Calculated properties

Compound  Space group  System  Functional  Result  expt.
ThPtGe  P63mc  -  PBEsol, harmonic  lowest zone-centre optic phonon wavenumber calculated with PBEsol (negative when imaginary) 74 cm-1; highest Γ-point phonon frequency without LO-TO splitting (PBEsol) 217 cm-1; min ω_ph(q) over cell-doubling q (PBEsol, < 0 if imaginary) 38 cm-1; largest imaginary phonon frequency from PBEsol (shown as negative, 0 if none) 0 cm-1; maximum lattice vibrational frequency at the PBEsol level 237 cm-1; PBEsol mean phonon frequency ⟨ω⟩ 118 cm-1  -
Pb2LuSbO6  C2/m  -  DFT-r2SCAN  mass density 9.57 g/cm3; cohesive energy E_c 5.01 eV atom⁻¹  -
SrS3  P-421m  -  HSE06+D3  cell volume per atom 21 Å3/atom  -
Ag2Os3O9  Im-3  -  DFT-r2SCAN  net magnetic moment μ 0.1 Bohr magnetons per atom  -
Ti2VIr2B2  Cmmm  -  DFT-r2SCAN  formation energy per atom -0.9 eV atom⁻¹  -
Ba3TeO4Br2  Amm2  -  r²SCAN+rVV10  cutoff MFP giving half of the total lattice thermal conductivity at 300 K by the BTE with the r2SCAN meta-GGA 17.3 nm; mean κ_lat at 300 K with no phonon–isotope scattering (r2SCAN phonon BTE) 2.33 W m⁻¹ K⁻¹; 4ph scattering rate Γ_4ph normalised by the total rate for heat-carrying modes at 300 K (BTE with r2SCAN force constants) 11 %; highest principal lattice thermal conductivity (LTC) at 300 K from an r2SCAN phonon BTE calculation 3.14 W m⁻¹ K⁻¹  -
åkermanite (Ca2MgSi2O7)  -  -  DFT-r2SCAN  CBM effective mass 0.51 m0  -
InO  Fm-3m  -  DFT-r2SCAN  cell volume per atom 16 Å3/atom  -
TlBaLaF6  I4mm  -  DFT-PBEsol  cell volume per atom 19 Å3/atom  -
HgF2  P-62m  -  DFT-HSE06  computed band gap E_g 2.7 eV  -
TiNbC  R3m  -  r²SCAN, for the best-conducting or the mean polarisation  lowest plasmon energy for the electric field along the most conductive direction or averaged over directions 12.96 eV  -
ThOs2Ge2  I4/mmm  -  DFT-r2SCAN  cell volume per atom 18 Å3/atom  -
KPbHS2  R3m  -  r²SCAN+rVV10  mass density 4.29 g/cm3; decomposition energy ΔE_d (compound minus competing phases) 93 meV per atom; cohesive energy E_c 3.23 eV atom⁻¹  -
Tl2Ba3I8  C2  -  DD-r²SCANH with spin-orbit coupling  computed band gap E_g 4.4 eV  -
Li2ZnIn2  I41/amd  -  DFT-r2SCAN  cell volume per atom 20 Å3/atom  -
CuAlSi2As4  I-4  temperature: 300  Boltzmann equation in r²SCAN  isotropic average of the lattice thermal conductivity at 300 K at the r2SCAN level 31.1 W m⁻¹ K⁻¹  -
Ca3Zn2Ga2  Immm  -  r²SCAN+rVV10  formation energy per atom -0.4 eV atom⁻¹  -
Th3AlH  Pm-3m  -  DFT-r2SCAN  computed band gap E_g 0.0 eV  -
Zr2PdSb3  P-4m2  -  DFT-r2SCAN  minimum over directions of the r2SCAN phonon-limited resistivity ρ at 300 K 28.67 μΩ cm  -
GaNH2  P-3m1  -  r²SCAN+D4  net magnetic moment μ 0.0 Bohr magnetons per atom  -
WO3  P63cm  -  DFT-HSE06  computed minimum vertical gap between the valence and conduction bands 3.30 eV  WO3 (P21/c): smallest direct gap = 3.5 eV (direct optical gap, photoelectrochemical)
SbOBr  Pnma  -  r²SCAN+D3  mass density 4.85 g/cm3  -
MoO3-II  P21/m  -  DFT-r2SCAN  ε_∞ 5.07  MoO3 (Pnma): electronic permittivity = 5 (300 K, average over directions)
NaPb2BiTe4  P2/m  -  r²SCAN, of the electrons alone, at long wavelengths  double refraction 0.452; index of refraction 5.002  -